[r²SCAN] Σ33 (714)[11-2] symmetric tilt grain boundary in bcc Nb: shortest Nb-Nb distance = 2.49 Å
[rev-vdW-DF2] NbP (I41md): shortest Nb-Nb distance = 3.303 Å, shortest Nb-P distance = 2.537 Å, shortest P-P distance = 3.303 Å